low quartz (SiO2), B substituting for Si complexed with H at an interstitial site (B_Si–H_i), charge -1, spin 1/2, about C1 symmetry, nucleus: O with 2 Si at 1.61 Å, 2.43 Å from the atom with the most spin by HSE06 (remark: this charge is never the stable one) -> Fermi contact hyperfine coupling a_iso of ¹⁷O -12.7 MHz, oxygen-17 anisotropic hyperfine constant b, defined by A∥ = a + 2b -3.61 MHz, ¹⁷O quadrupole coupling constant -5.46 MHz, electric field gradient asymmetry parameter 0.19, Voronoi spin population of the atom 0.020 electrons, PAW-sphere s spin population of the atom 0.002 electrons